Calculated properties

At the PBEsol level, ScInN2 [Pmn21, no. 31] shows a transverse elastic wave velocity in the polycrystal of 2.952 km s⁻¹ and a Debye temperature (elastic) of 402.7 K. At the rev-vdW-DF2 level, V2WMoTe8 [P-6m2, no. 187] shows a net spin moment of 0.1 μ_B/atom. At the PBE level, TaNbCN [P-6, no. 174] (+1.5% biaxial strain in the (11-20) plane, other dimensions held) shows a nearest-neighbor distance averaged over all atoms of 2.121 Å, a min. N–1NN distance of 2.039 Å and a first-shell N bond distance (max.) of 2.272 Å. At the PBEsol level, InGaN2 [P-4m2, no. 115] (-3% biaxial strain in the (001) plane, other dimensions held) (remark: without LO-TO splitting) shows a top zone-centre optical mode of 671 1/cm.